We ran PBE0-D3(BJ) on the gas-phase reaction SnMe3(OEt) → SnMe3 + OEt (remark: not checked against measurements) and found that its bond dissociation enthalpy at 298 K is 321.8 kJ/mol and its reaction entropy at 298 K and 1 bar is 177 J/(mol K). We ran ωB97M-V//PBE0-D3(BJ) on the gas-phase reaction AlF → Al + F (remark: not checked against measurements) and found that its bond dissociation enthalpy at 298 K is 680.3 kJ/mol, its Gibbs energy of reaction at 298 K and 1 bar is 648 kJ/mol, its Gibbs energy of reaction at 500 K and 1 bar is 626 kJ/mol and its Gibbs energy of reaction at 700 K and 1 bar is 603 kJ/mol. We ran PBE0-D3(BJ) on the gas-phase reaction AlCl2(OSiH3) → AlCl2 + OSiH3 (remark: not checked against measurements) and found that its bond dissociation enthalpy at 298 K is 523.2 kJ/mol and its reaction entropy at 298 K and 1 bar is 153 J/(mol K). We ran r2SCAN-D4//PBE0-D3(BJ) on the gas-phase reaction MnBr(CO)5 → MnBr(CO)4 + CO (remark: this method missed its lab check) and found that its bond dissociation enthalpy at 298 K is 132.7 kJ/mol. We ran ωB97M(2)//PBE0-D3(BJ) on the gas-phase reaction GeMe3(GeH3) → GeMe3 + GeH3 and found that its bond dissociation enthalpy at 298 K is 299.8 kJ/mol. When the gas-phase reaction AlMe3(NH3) → AlMe3 + NH3 is calculated with CCSD(T)//PBE0-D3(BJ), the bond dissociation enthalpy at 298 K is 98.1 kJ/mol. We ran ωB97M-V//PBE0-D3(BJ) on the gas-phase reaction AlMe → Al + Me (remark: not checked against measurements) and found that its bond dissociation enthalpy at 298 K is 308.2 kJ/mol, its Gibbs energy of reaction at 298 K and 1 bar is 273 kJ/mol, its Gibbs energy of reaction at 500 K and 1 bar is 248 kJ/mol and its Gibbs energy of reaction at 700 K and 1 bar is 224 kJ/mol. We ran CCSD(T)//PBE0-D3(BJ) on the gas-phase reaction Al(MeCp)3 → Al(MeCp)2 + MeCp (remark: not checked against measurements) and found that its bond dissociation enthalpy at 298 K is 266.6 kJ/mol. When the gas-phase reaction CaI2 → CaI + I is calculated with CCSD(T)//PBE0-D3(BJ) (remark: not checked against measurements), the bond dissociation enthalpy at 298 K is 349.5 kJ/mol. When the gas-phase reaction Zn(acac)2 → Zn(acac) + acac (acac: acetylacetonato) is calculated with ωB97M-V//PBE0-D3(BJ) (remark: not checked against measurements), the bond dissociation enthalpy at 298 K is 414.9 kJ/mol, the Gibbs energy of reaction at 298 K and 1 bar is 350 kJ/mol, the Gibbs energy of reaction at 500 K and 1 bar is 304 kJ/mol and the Gibbs energy of reaction at 700 K and 1 bar is 258 kJ/mol. When the gas-phase reaction SiH3Ph → SiH3 + Ph is calculated with r2SCAN-D4//PBE0-D3(BJ) (remark: not checked against measurements), the bond dissociation enthalpy at 298 K is 373.2 kJ/mol. When the gas-phase reaction CoH(CO)4 → Co(CO)4 + H is calculated with ωB97M(2)//PBE0-D3(BJ) (remark: not checked against measurements; far from the other functionals), the bond dissociation enthalpy at 298 K is 312.1 kJ/mol. We ran CCSD(T)//PBE0-D3(BJ) on the gas-phase reaction Zn(allyl)2 → Zn(allyl) + allyl (remark: not checked against measurements; the program warned about an electronic state) and found that its bond dissociation enthalpy at 298 K is 248.9 kJ/mol. We ran CCSD(T)//PBE0-D3(BJ) on the gas-phase reaction ZrF(NMe2)3 → Zr(NMe2)3 + F (remark: not checked against measurements) and found that its bond dissociation enthalpy at 298 K is 655.6 kJ/mol. When the gas-phase reaction ZrF4 → ZrF3 + F is calculated with ωB97M(2)//PBE0-D3(BJ) (remark: not checked against measurements), the bond dissociation enthalpy at 298 K is 648.6 kJ/mol. When the gas-phase reaction IrCp(cod) → Ir(cod) + Cp (cod: 1,5-cyclooctadiene) is calculated with PBE0-D3(BJ) (remark: not checked against measurements), the bond dissociation enthalpy at 298 K is 468.4 kJ/mol and the reaction entropy at 298 K and 1 bar is 211 J/(mol K). When the gas-phase reaction Te(iBu)Cl → TeCl + iBu is calculated with ωB97M(2)//PBE0-D3(BJ) (remark: spin-orbit coupling is treated only roughly), the bond dissociation enthalpy at 298 K is 227.4 kJ/mol. We ran PBE0-D3(BJ) on the gas-phase reaction TaCpCl4 → TaCpCl3 + Cl and found that its bond dissociation enthalpy at 298 K is 323.4 kJ/mol and its reaction entropy at 298 K and 1 bar is 167 J/(mol K). We ran r2SCAN-D4//PBE0-D3(BJ) on the gas-phase reaction MgCp2(NHMe2) → MgCp2 + HNMe2 (remark: not checked against measurements) and found that its bond dissociation enthalpy at 298 K is 51.4 kJ/mol. When the gas-phase reaction HfCl → Hf + Cl is calculated with CCSD(T)//PBE0-D3(BJ) (remark: not checked against measurements; spin-orbit coupling is treated only roughly), the bond dissociation enthalpy at 298 K is 472.5 kJ/mol. We ran CCSD(T)//PBE0-D3(BJ) on the gas-phase reaction Mg(Me-amd)2 → Mg(Me-amd) + Me-amd (Me-amd: N,N'-dimethylacetamidinato) (remark: not checked against measurements; the program warned about an electronic state) and found that its bond dissociation enthalpy at 298 K is 453.7 kJ/mol. We ran r2SCAN-D4//PBE0-D3(BJ) on the gas-phase reaction AsMe2(NEt2) → AsMe2 + NEt2 (remark: not checked against measurements) and found that its bond dissociation enthalpy at 298 K is 205.4 kJ/mol. When the gas-phase reaction AgCl(NCMe) → AgCl + MeCN (NCMe: acetonitrile) is calculated with PBE0-D3(BJ) (remark: not checked against measurements), the bond dissociation enthalpy at 298 K is 115.6 kJ/mol and the reaction entropy at 298 K and 1 bar is 140 J/(mol K). When the gas-phase reaction AlMe2(OMe) → AlMe(OMe) + Me is calculated with CCSD(T)//PBE0-D3(BJ) (remark: not checked against measurements), the bond dissociation enthalpy at 298 K is 344.7 kJ/mol. We ran r2SCAN-D4//PBE0-D3(BJ) on the gas-phase reaction SnCl2(OH2) → SnCl2 + H2O (remark: not checked against measurements) and found that its bond dissociation enthalpy at 298 K is 68.1 kJ/mol. We ran ωB97M(2)//PBE0-D3(BJ) on the gas-phase reaction ZnCl(NC4H8) → ZnCl + NC4H8 (NC4H8: pyrrolidino) (remark: not checked against measurements) and found that its bond dissociation enthalpy at 298 K is 282.5 kJ/mol. When the gas-phase reaction BH2Br → BHBr + H is calculated with ωB97M(2)//PBE0-D3(BJ) (remark: not checked against measurements), the bond dissociation enthalpy at 298 K is 437.8 kJ/mol. When the gas-phase reaction MoF5(NHMe) → MoF5 + NHMe is calculated with ωB97M-V//PBE0-D3(BJ) in PySCF (remark: not checked against measurements; unsure, as CCSD(T) disagrees), the bond dissociation enthalpy at 298 K is 198.1 kJ/mol. When the gas-phase reaction BiMe2(nPr) → BiMe2 + nPr is calculated with CCSD(T)//PBE0-D3(BJ) (remark: not checked against measurements), the bond dissociation enthalpy at 298 K is 207.0 kJ/mol. When the gas-phase reaction VOCl3 → VOCl2 + Cl is calculated with CCSD(T)//PBE0-D3(BJ), the bond dissociation enthalpy at 298 K is 318.8 kJ/mol. When the gas-phase reaction MnCp(CO)2(NCMe) → MnCp(CO)(NCMe) + CO (NCMe: acetonitrile) is calculated with CCSD(T)//PBE0-D3(BJ), the bond dissociation enthalpy at 298 K is 184.3 kJ/mol. When the gas-phase reaction ZnMe(dmae) → ZnMe + dmae (dmae: 2-dimethylaminoethoxo) is calculated with CCSD(T)//PBE0-D3(BJ) (remark: not checked against measurements), the bond dissociation enthalpy at 298 K is 444.0 kJ/mol.